Compound & Symmetry & Method & Result & lab value \\
\hline
W3MoSe4S4 & P-6m2 & r²SCAN & refractive indices for light polarised (across c) 3.790; refractive indices for light polarised (along c) 2.446 & - \\
As₂O₃ & No. 4 & r²SCAN and r²SCAN+rVV10 & refractive indices for light polarised (at θ = 11° from z and φ = 0° from x) 1.811; refractive indices for light polarised (along b) 1.961; refractive indices for light polarised (at θ = 79° from z and φ = 180° from x) 1.998 & As2O3 (phase not stated): refractive index = 1.755 (single crystal, at 589 nm) \\
MgCd₂Se₃ & No. 44 & r²SCAN & refractive indices for light polarised (along a) 2.361; refractive indices for light polarised (along b) 2.350; refractive indices for light polarised (along c) 2.347 & - \\
GaPSe₃S & No. 1 & r²SCAN & refractive indices for light polarised (at θ = 71° from z and φ = −100° from x) 2.474; refractive indices for light polarised (at θ = 83° from z and φ = −7° from x) 2.514; refractive indices for light polarised (at θ = 20° from z and φ = 104° from x) 2.571 & - \\
Na₅Tb₄Si₄O₁₆F & No. 82 & r²SCAN & refractive indices for light polarised (across c) 1.721; refractive indices for light polarised (along c) 1.734 & - \\
SiSe & Cmc21 & r²SCAN and r²SCAN+rVV10 & refractive indices for light polarised (along a) 2.884; refractive indices for light polarised (along b) 2.423; refractive indices for light polarised (along c) 2.957 & - \\
GaGeAsS & No. 156 & r²SCAN & refractive indices for light polarised (across c) 3.041; refractive indices for light polarised (along c) 2.552 & - \\
Na(H₃PO₄)(HSO₄) & No. 4 & r²SCAN & refractive indices for light polarised (at θ = 29° from z and φ = 0° from x) 1.480; refractive indices for light polarised (along b) 1.525; refractive indices for light polarised (at θ = 61° from z and φ = 180° from x) 1.528 & - \\
CaMg₂SbAs & No. 156 & r²SCAN & refractive indices for light polarised (across c) 2.877; refractive indices for light polarised (along c) 2.945 & - \\
ZnIn2Te2Se2 & P1 & r²SCAN & refractive indices for light polarised (at θ = 46° from z and φ = 108° from x) 2.768; refractive indices for light polarised (at θ = 78° from z and φ = 7° from x) 2.779; refractive indices for light polarised (at θ = 46° from z and φ = −95° from x) 2.881 & - \\
MgCdSe₂ & No. 8 & r²SCAN & refractive indices for light polarised (at θ = 37° from z and φ = 180° from x) 2.255; refractive indices for light polarised (along b) 2.264; refractive indices for light polarised (at θ = 53° from z and φ = 0° from x) 2.283 & - \\
C₆H₈BKN₄ & No. 36 & r²SCAN & refractive indices for light polarised (along a) 1.634; refractive indices for light polarised (along b) 1.602; refractive indices for light polarised (along c) 1.575 & - \\